perovskite-type Rh₃TmB(1 0 0); DFT (r2SCAN); adsorption energy of H by r2SCAN: -0.77 eV; adsorption energy of S by r2SCAN: -2.951 eV; adsorption energy of H less that of S by r2SCAN: 2.18 eV
Mo3Te4 [R-3], (10-11) surface; DFT (r2SCAN); adsorption energy of H by r2SCAN: 0.15 eV; adsorption energy of S by r2SCAN: 0.13 eV; adsorption energy of H less that of S by r2SCAN: 0.02 eV
Ru₄V₃Si(1 1 0) [Im3̄m, #229], slab: large; DFT (r2SCAN); adsorption energy of H by r2SCAN: -1.05 eV; adsorption energy of CO by r2SCAN: -2.528 eV; adsorption energy of H less that of CO by r2SCAN: 1.48 eV
Ta2Ru3 [I4/mmm], (110) surface, slab: large; DFT (r2SCAN); adsorption energy of H by r2SCAN: -0.912 eV
Ni₇Ge(0 4 1) [Cmmm, #65]; DFT (r2SCAN); adsorption energy of H by r2SCAN: -0.67 eV
AlCr₄(1 2 1) [I4/m, #87]; DFT (r2SCAN); adsorption energy of H by r2SCAN: -0.91 eV; adsorption energy of OH by r2SCAN: -1.766 eV; adsorption energy of H less that of OH by r2SCAN: 0.85 eV
Nb4GaB [P4/mcc]; DFT (r2SCAN) (remark: −1.00 eV and −1.11 eV on other faces); adsorption energy of H by r2SCAN: -0.90 eV
FeMn₅(0 1 0) [Cmmm, #65]; DFT (r2SCAN); adsorption energy of H by r2SCAN: -0.67 eV; adsorption energy of N by r2SCAN: -1.83 eV; adsorption energy of H less that of N by r2SCAN: 1.15 eV